Simulation summary

When Li₂Ta₃N₅ (No. 12) (r2SCAN structure, axes b < c < a) is calculated with PBEsol + Boltzmann transport with a constant mean free path (remark: the same calculation in r2SCAN missed its lab check; so anisotropic that a polycrystal's value can lie far from the mean), the apparent carrier concentration from the magnitude of the mean Hall coefficient at 295 K is 1.95 ×10²² cm⁻³ and the 295 K Hall mobility per nm of MFP is 1.47 cm²/Vs.